Computed values

| crystal | space group | functional | remark | mixing energy relative to CsZn4PAs2 and CsCd4PAs2 in the P4/mmm structure [meV per atom] |
|---|---|---|---|---|
| orthorhombic CsZnCd3PAs2 | Fmmm | r²SCAN | doubtful: the cell and its end members may not have kept one structure | 20.80 |